Simulation summary

We ran PET-MAD-S 1.6 (machine-learned potential) on GaAl₂BAs₄ (space group No. 156) and found that its bulk modulus is 78 GPa.
We ran DFT (PBEsol) on Hg3STe2 (space group P3m1) and found that its bulk modulus is 45 GPa.
When TiTaCu2Ge4 (space group P4mm) is calculated with PET-OMat-S (machine-learned potential), the bulk modulus is 127 GPa.
When CoIrPt₈ (space group No. 83) is calculated with SevenNet-0 (machine-learned potential), the bulk modulus is 230 GPa.
When Yb₃LuCo₈ (space group No. 115) is calculated with MACE-MPA-0 (machine-learned potential), the bulk modulus is 101 GPa.
We ran MACE-MPA-0 (machine-learned potential) on Hf₂ZrNbN₄ (space group No. 47) and found that its bulk modulus is 272 GPa.
We ran r2SCAN meta-GGA on ordered ZrVSn₀.₂₅Ge₀.₇₅ (space group No. 107) and found that its bulk modulus is 149 GPa.
We ran MACE-MPA-0 (machine-learned potential) on Cs₄Cu₃Ag (space group No. 25) and found that its bulk modulus is 12 GPa.